Computed values

compound  symmetry  system  method  tensile surface stress averaged over directions [N/m]
hexagonal Mn5Ge3  P63/mcm, hexagonal  (10-12) face, Ge-terminated, with Mn beneath  DFT-r2SCAN  0.2
rhombohedral Sr3(AsO4)2  R-3m, rhombohedral  (0001) face, Sr-terminated, with 3 O beneath  DFT-r2SCAN  0.0
trigonal Ti3O  P312, trigonal  (11-23) face, terminated by 3 Ti, with 2 O beneath  DFT-r2SCAN  2.1
rock salt ZrAs  -  (111) face, terminated by half a layer of Zr, with As beneath  DFT-r2SCAN  -0.5
monoclinic In4Se3S2  C2/m, monoclinic  (101) face, In4Se3S2-terminated, with In4Se3S2 beneath  r²SCAN+rVV10  0.9
tetragonal Ba2Sc2Bi2S  I4/mmm, tetragonal  (001) face, Ba-terminated, with Bi beneath  r²SCAN+rVV10  0.6
tetragonal Li2AuSn2  I41/amd, tetragonal  (001) face, terminated by half a layer of Au, with LiSn beneath  DFT-r2SCAN  0.4
triclinic Ti8GeSi7  P-1, triclinic  (1-11) face, terminated by 4 Si, with 4 Ti beneath  DFT-r2SCAN  2.0
orthorhombic La4Ni3O10  Cmce, orthorhombic  (001) face, terminated by half a layer of O, with O beneath  DFT-r2SCAN  1.5
orthorhombic UTcC2  Pnma, orthorhombic  (111) face, terminated by C (out of UC), with U, Tc, C, Tc, U (out of UC) and 4 C beneath  DFT-r2SCAN  2.2
hexagonal Ta2V3Si  P63/mmc, hexagonal  (11-20) face, terminated by half a layer of V, with Ta2VSi beneath  DFT-r2SCAN  2.7
trigonal BaPt2O6  P-31m, trigonal  (10-12) face, O-terminated, with Pt beneath  DFT-r2SCAN  0.3